DFT results

According to PBEsol, a (001)-oriented surface of AuAl intermetallic (Pnma) (9.4 Å thick layer) has a surface energy of 1.4 J/m².
According to r²SCAN, a neutral Cl-on-Br antisite in Cs2ClBr (P4/mmm) (32-atom cell, from the pure elements) has a formation energy of -0.2 eV.
At the LDA level, the Co2 Ge1 Si1 (001) surface (P2₁) (9.0 Å thick layer) (remark: doubtful: it includes the strain energy of another functional's geometry) shows a surface energy of 2.4 J/m².
According to LDA, the Ge1 Si7 (010) surface (Cmm2) (9.5-Å-thick slab passivated with hydrogen) (remark: doubtful: it includes the strain energy of another functional's geometry) has a surface energy relative to the bulk and H2 molecules of 0.235 J/m².